First-principles data

| compound | space group | observed | theory | bulk modulus B_0 [GPa] |
|---|---|---|---|---|
| NbTaHfC₃ | I4mm | - | MACE-MPA-0 (machine-learned potential) | 323 |
| Al₇Co | P2/m | - | PET-OMat-S (machine-learned potential) | 92 |
| AlSc₂YN₄ | P2/m | - | PBEsol | 201 |
| Ag₅Na₃Se₄ | P4̄3m | - | PET-MAD-S 1.6 (machine-learned potential) | 44 |
| Ga₉InAl₂N₁₂ | Cm | - | SevenNet-0 (machine-learned potential) | 176 |
| CuNi₂Co | Pmm2 | - | MACE-MPA-0 (machine-learned potential) | 183 |
| β-Sn₃N₄ | P6₃/m | Sn3N4 (γ, spinel, Fd-3m): bulk modulus = 149 GPa (equation of state) | PBE | 107 |
| Zn₂MgCdSe₄ | P4̄2m | - | PET-OMat-S (machine-learned potential) | 50 |
| Hf2TiC3 | P-3m1 | - | PBEsol | 255 |
| ordered AgBr₀.₇₅Cl₀.₂₅ | P4̄3m | - | GFN1-xTB (tight binding) | 38 |
| Al6SbAs4P | Cm | - | PBEsol | 71 |
| KCs₃Cl₂I₂ | I4/mmm | - | PET-OMAD-S (machine-learned potential) | 13 |
| ordered Sn₀.₅Ge₀.₂₅Si₀.₂₅ | R3̄m | - | optB88-vdW | 44 |
| Cu₂NiCo | Pmmm | - | PBEsol | 195 |
| Ta₃ZrHf₂N₆ | P3m1 | - | PBEsol | 314 |
| ordered Sn₀.₅Si₀.₅O₂ | C222₁ | - | MACE-MPA-0+D3(BJ) (machine-learned potential) | 9 |